According to r²SCAN ΔSCF on r²SCAN+rVV10 geometries, a surface Ru atom (bonded to H and 9 Ru; level with the adsorbate-free surface's top heavy atom) beside the adsorbed product of the step Ru(EtCp)2 → Ru(EtCp)* + EtCp* on pristine ruthenium (0001) substrate (coverage 0.99 per nm²) (remark: its lab check passed, but had no case like this; the product may have lower forms) has an EB(Ru 3d5/2) (EF = 0, calibrated to one experimental line) of 279.76 eV, a Ru 3d5/2 binding energy shift relative to the substrate peak of -0.24 eV, a Ru 3d5/2 XPS shift due to initial-state effects, measured from the substrate's own peak of -0.20 eV and a Ru 3d5/2 final-state shift vs. the substrate line of -0.04 eV.
According to ωB97X-D3(BJ), the entrance-channel complex of the gas-phase Ti(OH)₂I₂ + H₂O → Ti(OH)₃I + HI protolysis (singlet) has a r(H–I) for the bond made in the reaction of 2.75 angstrom and a Mayer bond order of the H–I bond formed in the reaction of 0.04.
At the PBEsol ΔSCF on r²SCAN geometries level, a defect pair of an aluminum dopant on a silicon site and a carbon interstitial in 4H-silicon carbide (4H polytype, charge +3, on the Si site with 4 C at 1.88 to 1.89 Å, atom: Si with 3 C at 1.81 to 1.86 Å, 2.7 Å from the defect) (remark: such values missed their lab check; the frozen core may make Si's shifts 10 to 20% too large) shows a ΔEB(Si 2p) relative to the same site in the perfect lattice of 1.89 eV and a Si 2p binding energy minus its site-averaged value in the defect-free lattice of 1.91 eV.
According to r²SCAN+rVV10//rev-vdW-DF2, the reaction Ti(CH3CH(CH3)O)4* → Ti(CH3CH(CH3)O)3(CH3C(CH3)O)* + H* on Si-terminated C54-TiSi2(111) precovered with 7.7 CH3 per nm² (1.82 nm² cell) (remark: the same calculation in rev-vdW-DF2 missed its lab check on clean surfaces' barriers; the surface itself rearranges; a lower path may have been missed) has a transition-state energy referenced to the vapour-phase reactant of 1.29 eV.
At the r²SCAN+rVV10 on rev-vdW-DF2 geometries level, an ordered monolayer of the phosphonic acid C10H6F17O3P (R-PO(OH)2 → RPO3H* + H*, R = 1H,1H,2H,2H-perfluorodecyl, H* on a surface anion) on bare La₂O₃(0001) in its hexagonal polymorph (2.49 molecules per nm², 1 per cell) (remark: this kind of calculation missed its lab check; such changes were mostly too negative; protons moved, so the layer isn't quite the equation's product; includes a rearrangement of the surface) shows a work function shift ΔΦ on coating (vacuum-level step, excluding band bending) of -0.22 eV.
According to r²SCAN+rVV10//rev-vdW-DF2, dissociation of adsorbed Si₂H₆ into SiH₃SiH₂* and H* on Si-terminated MoSi₂(112) (tetragonal phase) bearing 1.8 C₆H₆ per nm² (1.65 nm² cell) (remark: not checked against measurements; an adsorbed state may be short-lived) has a surface reaction energy ΔE, each adsorbate in its own cell of -0.78 eV.
According to PBEsol on HSE06 geometries, a defect pair of an aluminum dopant on a silicon site and a missing oxygen atom in zirconium silicate (I4₁/amd) (charge +2, spin 1/2, about C1 symmetry, nucleus: O with 1 Si at 1.62 Å and 2 Zr at 2.18 to 2.28 Å, 2.45 Å from the atom with the most spin) has a ¹⁷O isotropic hyperfine coupling constant of -5.20 MHz, an anisotropic part b of the ¹⁷O hyperfine interaction (A∥ = a_iso + 2b) of -4.08 MHz and a spin density integrated over the atom's Voronoi cell of 0.023 electrons.
At the HSE06 ΔSCF on r²SCAN+rVV10 geometries level, a surface N atom (bonded to 2 H, and to O of the adsorbate; donating an H bond to O; 2.0 Å above the adsorbate-free surface's top heavy atom) beside reacted O3 (split into HO2 (with H from the slab, on Hf) and H2NO (with NH2 from the slab, with no bond to the surface)) on aminated monoclinic HfO2(001), with 3.8 bridging NH2 and 3.8 bridging OH per nm² (coverage 0.95 per nm²) (remark: its lab check passed, but had no case like this; the surface is metastable, as it has a lower form; other products may be lower; less sure, as electrons probably drifted into a level that the hole pulls down) shows a binding energy Eb of the nitrogen 1s level with respect to the vacuum level of the surface without adsorbates (calibrated to one measured line) of 407.29 eV.
According to hybrid DFT (HSE06), an O vacancy near the nitrided SiO₂/4H-SiC interface (polar faces) (0.6 Å into the amorphous SiO2 from interface 2, the C face, (000-1), of 4H-SiC against nitrided SiO2, total charge +1, reaction: among the atoms of Si-H-C, a step that breaks C-H and forms C-Si and O-H) (remark: one path at one site in one model; the products have a lower arrangement; not checked against measurements) has a reaction energy of -0.62 eV.
At the LAK ΔSCF on r²SCAN geometries level, a Zn atom (neighbours O at 1.98, 1.99 and 2.01 Å; H at 1.61 Å; nearest metal Zn at 2.92 Å; 1.61 Å from the defect) at interstitial H (charge -1; as H on metal; nearest metals Zn at 1.6 Å, In at 2.0 Å, In at 2.7 Å, Zn at 2.7 Å and Zn at 2.8 Å) in amorphous In-Zn-O with In:Zn = 1:1 (remark: not checked against measurements; a learned potential made the glass; usually not the lowest form at this charge; includes a lasting rearrangement of the glass; without the cell's charged background, about 0.2 eV higher per unit of positive charge) shows a zinc 2p core-level binding energy minus its mean value in the film without defects of 0.29 eV.
According to r²SCAN+rVV10, antipolar orthorhombic (Pbca) ZrO₂ co-doped with 6.25 cat.% Al and 6.25 cat.% Ta (clamped to the polar phase's (001) plane at 0% biaxial strain, in its own lowest orientation, one quasi-random Zr28Al2Ta2O64 cell) has an ECN of Al of 5.4, an average bond distance of Al to its bonded neighbors of 1.977 angstrom, an ECN of Zr of 6.8, an average bond distance of Zr to its bonded neighbors of 2.146 angstrom, an ECN of Ta of 6.7 and an average bond distance of Ta to its bonded neighbors of 2.046 angstrom.
At the r²SCAN+rVV10 on r²SCAN geometries level, an interstitial Ir in PSG, P/Si = 0.125 (charge -1, Fermi level at mid-gap, mean over cells' lowest sites) (remark: not checked against measurements; the glass is a bond-switching model) shows a solution energy relative to bulk Ir of 5.38 eV and a solution energy relative to a free Ir atom of -2.19 eV.
At the rev-vdW-DF2 level, atomic Cl adsorbed on Si-terminated PtSi(011) (axes b < a < c) precovered with 15.8 Si per nm² (1.58 nm² cell) (remark: the surface itself rearranges; the layer rearranges into a lower form than its reference; the search may have missed a lower arrangement of the layer) shows a q_Bader(ads) of -0.74 e, an adsorption-induced work function change of 0.21 eV and an upper end of the adsorbate's harmonic vibrational spectrum of 331 1/cm.
At the rev-vdW-DF2 level, an ordered monolayer of the amine C4H11N (R-NH2 → RNH2*, R = butyl) on pristine (0001) facet of Ti (5.39 molecules per nm², 2 per cell) (remark: this kind of calculation missed its lab check; r2SCAN+rVV10's magnetism here may be an artefact; such tilts were far too large; without spin, though the layer may be magnetic) shows an average chain tilt angle with respect to the surface normal of 4.5 degrees.
At the rev-vdW-DF2 level, Al(N(CH₃)₂)(CH₃O)* ⟶ Al(CH₃O)* + N(CH₃)₂* over the Al termination of D023-type ZrAl₃(110) shows a d(Al–N) at the transition state for the bond being cleaved of 3.15 angstrom, a magnitude of the imaginary frequency at the transition state in the rigid-slab approximation of 130 1/cm, a net adsorbate charge at the transition state from Bader analysis of -1.33 e and a zero-point energy contribution to the forward activation barrier of -0.05 eV.
According to hybrid DFT (HSE06), a defect pair of a nitrogen dopant on an oxygen site and a hydrogen interstitial defect in C-type yttrium oxide (charge -1, spin 1/2, about C1 symmetry, nucleus: Y with 6 O at 2.24 to 2.39 Å, 3.78 Å from the atom with the most spin) (remark: hardly checked against measurements for such a metal; this charge is never the stable one; the orbital term is left out, and may be large; the isotropic part lacks core polarization) has a ⁸⁹Y isotropic hyperfine coupling constant of -25.6 MHz and a ⁸⁹Y uniaxial hyperfine constant (A∥ − a_iso)/2 of -2.87 MHz.